{"formula": "a free-standing (-111) film of 8 cation layers cut from monoclinic (P21/c) Hf0.5Zr0.5O2", "case": "Hf and Zr in alternate planes, with 4 H2O taken up on each face per 44 Å² cell", "xc": "LDA on r2SCAN+rVV10 geometries", "remark": "not checked against measurements", "relative energy (references: bulk monoclinic P21/c and free H₂O, 0 K) [meV per cation]": -143.1}
{"formula": "the aqueous equilibrium [Ag(CN)2]⁻ + CN⁻ ⇌ [Ag(CN)3]²⁻", "case": "ligand, in any protonation state: cyanide", "xc": "ωB97M-V/SMD//B3LYP-D4 with 12 explicit outer waters", "remark": "this method missed its lab check; the method's mean absolute error on like measurements is 1.8 log units", "lg K for complex formation at 25 °C": 3.9, "standard Gibbs free energy of reaction at 25 °C [kJ mol⁻¹]": -22.0}
{"formula": "β-Si3N4(0001) with 6.0 NH2 and 6.0 NH per nm²", "case": "cell's unreacted N-H bonds (11, held in place) around the step N-H* + MoF6 → N-MoF5* + HF, 1.5 nm² cell", "xc": "PBEsol Born charges", "remark": "not checked against measurements; the product may have lower forms; rough, from few k-points", "total IR int. of their str. modes (after step, out-of-plane E-field) [km/mol]": 123}
{"formula": "amorphous 10:1:1 indium-gallium-zinc oxide", "case": "In atom (bonded to 5 O; 2.26 Å from the defect) at an O vacancy (charge +2; the missing O was bonded to 3 In; nearest metals In at 1.7 Å, In at 2.3 Å, In at 2.4 Å, In at 3.1 Å and In at 3.3 Å)", "xc": "LAK on r2SCAN geometries", "remark": "such values missed their lab check, which had only other elements; a learned potential made the glass; includes a lasting rearrangement of the glass", "¹¹⁵In C_Q [MHz]": 233}
{"formula": "gas-phase reaction Al(CH3CH(CH2)CH3)2Cl → AlCl + CH3CH(CH3)CH2CH2CH(CH3)CH3", "xc": "RPBE//PBE0-D3(BJ)", "remark": "not checked against measurements", "heat of reaction, ΔH, at 298 K [kJ mol⁻¹]": 70.5}
{"formula": "heavily thallium-doped In₂O₃ (Ia-3) with 6.25% indium-site substitution (1.9×10²¹ cm⁻³)", "case": "dopants: neutral and periodic, site neighbors: 6 O, lattice: undoped r2SCAN, site symmetry: 2, SOC: off", "xc": "r2SCAN", "remark": "not checked against measurements; another form is close in energy, and other methods may prefer it", "dopant-induced VB edge shift (host-core reference) [eV]": 0.011, "retained spectral weight at the valence band maximum (VBM) [%]": 98, "Tl share of the VB edge [%]": 1.2, "conduction-band shift ΔE_c relative to the undoped crystal, aligned at the host cores [eV]": -0.134, "spectral weight retained by the conduction band edge [%]": 98, "percentage contribution of thallium to the conduction band minimum (CBM) [%]": 7.0}
{"formula": "gaseous [AlHMe2]2", "xc": "PBE0-D3(BJ)", "dipole moment μ [D]": 0.01, "HOMO level [eV]": -7.68, "theoretical E_gap (HOMO-LUMO) [eV]": 7.29, "ZPE [kJ mol⁻¹]": 418.9, "standard absolute molar entropy, 298 K [J/(mol K)]": 444, "harmonic wavenumber of the most intense infrared absorption [cm-1]": 1455}
{"formula": "Si", "case": "Feᵢ-B_Si, charge 0, C3v symmetry, local vibrational mode: the 2nd highest of 2 found about its light atoms, 2-fold degenerate", "xc": "r2SCAN", "remark": "further local modes may be missing", "mode kinetic energy fraction on the defect B": 0.70, "largest single-atom fractional contribution to the mode kinetic energy among the 3 Si neighbors 2.12 Å away from the B of the defect": 0.08, "kinetic energy fraction of the mode localized on the 2nd largest contributor of the 3 Si neighbors at 2.12 Å from the defect B": 0.08, "3rd largest fractional contribution to the mode kinetic energy among the 3 Si neighbors 2.12 Å away from the B of the defect": 0.08}
{"formula": "O at the Σ3 (112)[1-10] symmetric tilt grain boundary in fcc Rh", "case": "interstitial, 5.65 solute atoms per nm²", "xc": "LAK + Landauer transport", "remark": "the same calculation in r2SCAN missed its lab check on pure metals' clean boundaries; the solute changed the boundary's structure; the functionals differ widely on the added resistance; may not be converged", "Δγ_GB (specific resistance change from the clean GB) [fΩ m²]": 0.099, "areal resistance [fΩ m²]": 0.447, "mean electron reflection probability [%]": 51.0, "G/A (Landauer) [×10¹⁵ S/m²]": 1.142}
{"formula": "Al₆Re", "sg": "Cmcm, no. 63", "case": "Alᵢ center", "xc": "r2SCAN", "remark": "a host atom left its site as it relaxed; another form has nearly the same energy", "relaxation volume in a 224-site supercell [Å³]": 8.5, "d_min(defect–Al) [angstrom]": 2.46}
{"formula": "Cu₃Ge", "sg": "Pmmn, no. 59", "case": "slip along [010] on the (001) plane, slip between neighbouring atomic layers 1.48 Å apart, cell setting with b < c < a", "xc": "PBEsol on r2SCAN geometries", "remark": "not checked against measurements; the true top may lie between two points", "unstable stacking energy, atoms relaxed laterally as well as along the fault normal [mJ/m²]": 829}
{"formula": "Zr", "sg": "P6₃/mmc, no. 194", "case": "(101̄1) coherent twin boundary", "xc": "r2SCAN", "remark": "rough", "normal displacement across the fault (positive for expansion) [angstrom]": 0.07}
{"formula": "H_i defect in amorphous In-Zn oxide, cation ratio In:Zn = 1:2", "case": "156-atom supercell, sample 5", "xc": "r2SCAN", "remark": "a learned potential made the glass; not checked against measurements", "average site energy over all O sites, referenced to the lowest-energy configuration found, q = +1 [eV]": 0.78, "standard deviation of the energy over all O sites, charge +1 [eV]": 0.34}
{"formula": "a free-standing (111) film of 2 cation layers cut from cubic (Fm-3m) HfO2", "case": "bare", "xc": "HSE06 on r2SCAN+rVV10 geometries", "remark": "this method missed its lab check; the k-mesh can miss a band edge", "ionisation potential from the bulk valence band maximum averaged over the two faces [eV]": 7.67}
{"formula": "reaction CHCHC* → C2H2* + C* on Ni/Si-terminated NiSi(010) (axes b < a < c)", "xc": "harmonic transition-state theory on optB88-vdW//rev-vdW-DF2", "remark": "the same calculation in rev-vdW-DF2 missed its lab check on barriers; the barrier may be too low, as DFT didn't follow the whole path", "log10 k_fwd (s⁻¹) at 200 °C": -0.8, "log10 k_fwd (s⁻¹) at 300 °C": 1.7, "log10 k_fwd (s⁻¹) at 400 °C": 3.4, "log10 of the site-normalized backward rate constant in s⁻¹ at unit coverages, 300 °C": 5.3}
{"formula": "antipolar orthorhombic Pbca Hf₀.₅Zr₀.₅O₂ with cation fractions of 6.25% lanthanum and 6.25% tantalum", "case": "stress-free, Hf₁₄Zr₁₄La₂Ta₂O₆₄ SQS supercell, one configuration", "xc": "PBEsol", "remark": "not checked against measurements", "shortest axis of the pseudocubic unit cell [angstrom]": 5.044, "second-longest pseudocubic lattice parameter [angstrom]": 5.093, "longest edge of the pseudocubic cell [angstrom]": 5.248}